DFT results

monoclinic Ba2PtAuZn [P2_1/m]
functional: r2SCAN
unscreened plasma energy of free electrons: 2.60 eV
least unscreened plasma energy over polarisations: 1.89 eV
lowest plasmon: 7.01 eV
plasmonic quality −ε1/ε2 at 633 nm: 0.20
sunlight absorbed by an opaque piece: 48 %
daylight through a 10 nm film: 40 %

orthorhombic Nb2Ru3Ga [Cmmm]
functional: r2SCAN
states at the Fermi level per eV per atom of its element (Nb 4d): 0.83
states at the Fermi level per eV per atom of its element (Ru 4d): 0.63
states at the Fermi level per eV per atom of its element (Ga 4s): 0.043
states at the Fermi level per eV per atom of its element (Ga 4p): 0.050

orthorhombic BaSr6Mg [Amm2]
functional: r2SCAN
states at the Fermi level: 0.74 per eV per atom

orthorhombic Mg2AgAl [Cmcm]
functional: r2SCAN
remark: elastically unstable
elastic constant (C11): 112 GPa
elastic constant (C12): 39.8 GPa
elastic constant (C13): 34.8 GPa
elastic constant (C22): 129 GPa
elastic constant (C23): 27.7 GPa
elastic constant (C33): 131 GPa

orthorhombic CuAl2Si2O7F2 [Pnma]
functional: HSE06
sizes of the largest moments within atomic spheres (Cu): 0.77 μB

monoclinic C6H7Br2NO [P2_1/c]
functional: r2SCAN+rVV10
mean electron effective mass: 3.20 electron masses

monoclinic Ta5Nb5Ir2 [C2/m]
functional: r2SCAN
states at the Fermi level: 0.50 per eV per atom

monoclinic CuAu2ZnGa [P2_1/m]
functional: r2SCAN
reflectance (450 nm): 67 %
reflectance (550 nm): 70 %
reflectance (633 nm): 73 %
reflectance (650 nm): 74 %